Computed values

| Crystal | Case | Theory | Remark | Result |
|---|---|---|---|---|
| gaseous CF3I | name: trifluoroiodomethane | B2GP-PLYP-D3(BJ)//ωB97X-D3(BJ) | not checked against measurements | EA (adiabatic) 1.24 eV |
| gaseous GaH(SiMe3) | name: hydrido(trimethylsilyl)gallium | ωB97M-V//ωB97X-D3(BJ) | not checked against measurements | EA (adiabatic) 1.26 eV |
| gaseous SnH2Me2 | name: dihydridodimethyltin | B2GP-PLYP-D3(BJ)//ωB97X-D3(BJ) | not checked against measurements; the ion is at best metastable | EA (adiabatic) -0.76 eV; E(neutral) − E(anion) at the anion's equilibrium geometry 0.60 eV |
| gaseous TiCp(OH)2 | name: (cyclopentadienyl)dihydroxotitanium | PBE0-D3(BJ)//ωB97X-D3(BJ) | not checked against measurements; a ground state's spin is unsure | EA (adiabatic) 0.00 eV; E(neutral) − E(anion) at the anion's equilibrium geometry 0.62 eV |
| gaseous CoCl(OMe2) | name: chloro(dimethyl ether)cobalt | ωB97M-V//ωB97X-D3(BJ) | not checked against measurements | EA (adiabatic, anion made up of loosely associated fragments) 0.36 eV |
| gaseous ScH(OMe) | name: hydrido(methoxo)scandium | ωB97M-V//ωB97X-D3(BJ) | not checked against measurements | EA (adiabatic) 0.62 eV |
| gaseous SiMeEt | name: ethyl(methyl)silicon | r2SCAN-D4//ωB97X-D3(BJ) | this method's mean absolute error is over its lab check's limit | EA (adiabatic) 0.72 eV |
| gaseous SiHFI2 | name: fluorodiiodosilane | r2SCAN-D4//ωB97X-D3(BJ) | not checked against measurements | EA (adiabatic) 1.35 eV; E(neutral) − E(anion) at the anion's equilibrium geometry 2.62 eV |
| gaseous Si(nPr)Cl | name: chloro(propyl)silicon | PBE0-D3(BJ)//ωB97X-D3(BJ) | this method's mean absolute error is over its lab check's limit | EA (adiabatic) 1.03 eV |
| gaseous Cr(CO)6 | name: hexacarbonylchromium | PBE0-D3(BJ)//ωB97X-D3(BJ) | not checked against measurements | EA (adiabatic) 0.58 eV; E(neutral) − E(anion) at the anion's equilibrium geometry 1.84 eV |
| gaseous TiCl(OMe)2 | name: chlorodimethoxotitanium | CCSD(T)//ωB97X-D3(BJ) | not checked against measurements; a ground state's spin is unsure | EA (adiabatic) 0.44 eV; E(neutral) − E(anion) at the anion's equilibrium geometry 0.95 eV |
| gaseous Me-amd | name: the neutral radical of the N,N'-dimethylacetamidinato ligand | B2GP-PLYP-D3(BJ)//ωB97X-D3(BJ) | - | EA (adiabatic) 1.77 eV |
| gaseous FeCl2(CO)4 | name: tetracarbonyldichloroiron | ωB97M-V//ωB97X-D3(BJ) | not checked against measurements; far from the other functionals | EA (adiabatic) 2.04 eV |
| gaseous Cu(NMe3) | name: (trimethylamine)copper | ωB97M-V//ωB97X-D3(BJ) | not checked against measurements | EA (adiabatic, anion made up of loosely associated fragments) 0.67 eV |
| gaseous TaI | name: tantalum monoiodide | r2SCAN-D4//ωB97X-D3(BJ) | not checked against measurements; includes a large, rough spin-orbit shift; a ground state's spin is unsure | EA (adiabatic) 1.50 eV |
| gaseous CHF2Br | name: bromodifluoromethane | B2GP-PLYP-D3(BJ)//ωB97X-D3(BJ) | not checked against measurements | EA (adiabatic, anion made up of loosely associated fragments) 0.89 eV |